Computed values

(100)-oriented tetragonal Pb4SnS5 surface (space group I4/m), 9.3 Å film / HSE06 (remark: doubtful: the cells may differ in a second way, such as a distortion that only some of them made, so their differences needn't come from the stated change) / surface energy γ: 0.23 J/m^2